Calculated properties

gaseous InMe2(Me-amd) (name: (N,N'-dimethylacetamidinato)dimethylindium) was studied in G0W0@ωB97X-D3(BJ)//ωB97X-D3(BJ) (remark: not checked against measurements), where its binding energy of occupied level 2, counted from the highest, with levels of like energy grouped equals 8.9 eV, its binding energy of occupied level 3, counted from the highest, with levels of like energy grouped equals 9.4 eV, its binding energy of occupied level 4, counted from the highest, with levels of like energy grouped equals 10.4 eV, its binding energy of occupied level 5, counted from the highest, with levels of like energy grouped equals 11.6 eV, its binding energy of occupied level 6, counted from the highest, with levels of like energy grouped equals 12.4 eV and its binding energy of occupied level 7, counted from the highest, with levels of like energy grouped equals 13.3 eV.
Within G0W0@ωB97X-D3(BJ)//ωB97X-D3(BJ), gaseous TeH(NHMe) (name: hydrido(methylamido)tellurium) (remark: not checked against measurements) is found to have a binding energy of occupied level 2, counted from the highest, with levels of like energy grouped of 9.6 eV, a binding energy of occupied level 3, counted from the highest, with levels of like energy grouped of 11.3 eV, a binding energy of occupied level 4, counted from the highest, with levels of like energy grouped of 13.2 eV, a binding energy of occupied level 5, counted from the highest, with levels of like energy grouped of 14.5 eV, a binding energy of occupied level 6, counted from the highest, with levels of like energy grouped of 15.1 eV and a binding energy of occupied level 7, counted from the highest, with levels of like energy grouped of 16.3 eV.
Within G0W0@ωB97X-D3(BJ)//ωB97X-D3(BJ), gaseous AlH3(PH3) (name: trihydrido(phosphine)aluminium) (remark: not checked against measurements) is found to have a binding energy of occupied level 2, counted from the highest, with levels of like energy grouped of 11.4 eV, a binding energy of occupied level 3, counted from the highest, with levels of like energy grouped of 14.7 eV, a binding energy of occupied level 4, counted from the highest, with levels of like energy grouped of 15.4 eV and a binding energy of occupied level 5, counted from the highest, with levels of like energy grouped of 22.5 eV.
Within G0W0@ωB97X-D3(BJ)//ωB97X-D3(BJ), gaseous SrF2 (name: strontium difluoride) (remark: not checked against measurements) is found to have a binding energy of occupied level 2, counted from the highest, with levels of like energy grouped of 12.1 eV, a binding energy of occupied level 3, counted from the highest, with levels of like energy grouped of 12.6 eV and a binding energy of occupied level 4, counted from the highest, with levels of like energy grouped of 32.7 eV.